Computed values

crystal & symmetry & theory & result \\
\hline
ordered Mg$_{0.5}$Cd$_{0.25}$Zn$_{0.25}$S & P-4m2, No. 115 & PET-OMat-S+D3(BJ) (machine-learned potential) & K$_{0}$ 63 GPa \\
P2 Ru3 Ti2 & R3m, No. 160 & HSE & ΔE$_{f}$ -0.96 eV/atom \\
F6 Ra1 Sn1 & R-3, No. 148 & r²SCAN+D3(BJ) & theoretical min. direct gap 6.355 eV \\
S2 Zr1 & R-3m, No. 166 & HSE & theoretical min. direct gap 2.468 eV \\
Ag1 Hf1 In1 Pd1 & F-43m, No. 216 & GGA-PBEsol & mean atomic volume 17.8 A^3/atom \\
Na8 O3 Se1 & Pm-3m, No. 221 & B3PW91 & theoretical E$_{g}$ 3.26 eV \\
La3In2Al & P-3m1 & r²SCAN+SOC & ΔE$_{f}$ -0.55 eV/atom \\
B1 In1 N1 P1 & R3m, No. 160 & SCAN+rVV10 & ΔE$_{f}$ -0.30 eV/atom \\